r2SCAN with HSE06 band edges gives a Se-for-F substitution in rutile MgF2 (remark: an unsure finite-size correction; the carriers may be the host's own; a charge may not be stable; the host's gap may be too narrow; this method missed its lab check) an ε(4+/3+) − Ev of 0.84 eV and an Ec − ε(4+/3+) of 8.63 eV.
r2SCAN molecular dynamics predicts that the recoil ejection of ZrBr3 from the surface of initially bare monoclinic ZrO2(-111), then modified (O replaced by 2 Br: 6.8 per nm²) (kick along the outward normal to the group ZrBr3 as a whole, which has 3 Zr-Br bonds to the surface and whose Zr lies 2.12 Å below the highest atom, 1.33 nm² cell at 0 K, one trajectory after a recoil of 2.348 eV, the departing fragment being the kicked atoms with any ligands that hung on them, less any that have broken away) (remark: may be off, as the trajectory didn't conserve energy well) has an out-of-plane kinetic energy of the departing fragment at 44.04 fs of 2.05 eV, an out-of-plane kinetic energy of the departing fragment at 95.04 fs of 1.57 eV, an out-of-plane kinetic energy of the departing fragment at 149.04 fs of 1.14 eV, an out-of-plane kinetic energy of the departing fragment at 218.04 fs of 0.76 eV, an out-of-plane kinetic energy of the departing fragment at 305.03 fs of 0.40 eV and an out-of-plane kinetic energy of the departing fragment at 416.03 fs of 0.34 eV.
r2SCAN+rVV10 gives a surface Co atom (bonded to 9 Co, and to 2 C of the adsorbate; 0.2 Å above the adsorbate-free surface's top heavy atom) beside the adsorbed product of the step ZnEt2 → ZnEt* + Et* on adsorbate-free Co (0001) facet (adsorption density 1.19 nm⁻²) (remark: the product may have lower forms) a shortest Co–Co bond of 2.48 angstrom, a d_max(Co–Co) of 2.51 angstrom, a d_min(Co_surf–C_ads) of 2.17 angstrom and a d_max(Co–C_ads) of 2.36 angstrom.
r2SCAN+rVV10 predicts that Cd_B–V_N complex in free-standing monolayer h-BN (remark: depends on the cell's size; not checked against measurements) has a binding energy Eb (isolated defects minus complex) for neutral pair from neutral constituents of 6.93 eV.
r2SCAN+rVV10 predicts that 4H-SiC(11-20), clean before adsorbing 0.9 O nm⁻² (1.07 nm² supercell) (remark: a rebuilt layer, which a real surface needn't reach; this coverage is unstable against its neighbours, or a lower structure was missed) has a mean net atomic charge (Bader) of added O with 2 Si neighbours of -1.67 e and a d_O-Si (avg.), added O bound to 2 Si of 1.644 angstrom.
rev-vdW-DF2//r2SCAN+rVV10 gives the reaction Ta(NtBu)(NEt2)3 → Ta(NtBu)(NEt2)2* + NEt2* (dissociative adsorption) on bare α-Al2O3(0001) (cell area 1.37 nm²) (remark: not checked against measurements) a reactant Ead (negative for exothermic adsorption) of -3.77 eV, an energy of reaction from isolated reactants to product of -3.24 eV and a ΔE_rxn relative to the separated reactants, best site found of -4.30 eV.
r2SCAN+rVV10 predicts that an isolated Ti adatom at the B-type step (triangular microfacet) on Pd(111) (remark: this method missed its lab check on metal adatoms; the adatom is metastable, as it's lower once it enters or rearranges the surface; the slab's magnetism may be an artefact) has a step-foot adsorption energy, E_ads = E(slab+atom) − E(slab) − E(atom) of -6.821 eV.
PBEsol on r2SCAN+rVV10 geometries predicts that a short-circuited Pt(111)/wurtzite Al0.67Sc0.33N(0001)/Pt(111) capacitor (t = 8 cation planes, chain-ordered alloy with zigzag chains of the less abundant cation, fcc Pt lattice-matched to the film by strain, abrupt single-domain model, top interface with a complete Ga layer in place of the film's outermost cations, P away from the top interface) (remark: not checked against measurements) has an Ez in the film (+z along the out-of-plane polarization) of 3.1 MV/cm.
PBE0-D3(BJ)//ωB97X-D3(BJ) gives the gas-phase ligand-exchange reaction Sn(CH3)4 + SiH3N(CH3)2 → Sn(N(CH3)2)(CH3)3 + SiH3CH3 (remark: not checked against measurements) an enthalpy of activation at 298 K (singlet pathway, from separated reactants) of 158.2 kJ mol⁻¹.
rev-vdW-DF2//r2SCAN+rVV10 predicts that the ligand transfer F* + CCl4 → Cl* + CFCl3, which hands Cl to a top Hf atom (originally bonded to 5 F and 3 O) on fluorinated monoclinic HfO2(-111) surface at a F coverage of 18.3 nm⁻² (1.31 nm² supercell) (remark: not checked against measurements; the starting site has a lower form; the surface is metastable, as it has a lower form) has a binding energy of the reactant on the surface before reaction (negative if bound) of -0.35 eV, an energy of the adsorbed product state with respect to the separated reactants of 0.66 eV and an energy of the separated products relative to the separated reactants, in the most stable surface configuration found of 0.25 eV.
HSE06 ΔSCF on r2SCAN geometries gives a Zn atom (neighbours O at 1.98, 2.02 and 2.03 Å; H at 1.69 Å; nearest metal Zn at 2.86 Å; 1.69 Å from the defect) at an O vacancy holding one H (charge -1; as H on metal; the missing O was bonded to 1 Ga and 3 Zn; nearest metals Zn at 1.5 Å, Ga at 1.7 Å, Zn at 2.0 Å, Zn at 2.3 Å and Ga at 3.5 Å) in amorphous In-Ga-Zn oxide (In:Ga:Zn = 1:3:6) (remark: not checked against measurements; a learned potential made the glass; metals trap two of the electrons, and in HSE06 such forms are almost never as stable as charge +1; without the cell's charged background, about 0.2 eV higher per unit of positive charge) a ΔBE(Zn 2p) relative to the Zn mean in the defect-free film of 0.40 eV.
optB88-vdW//rev-vdW-DF2 gives NH* → H* + N* on Al-terminated Ni2Al3(10-11) (remark: not checked against measurements) a reaction energy with each species adsorbed separately of -0.52 eV.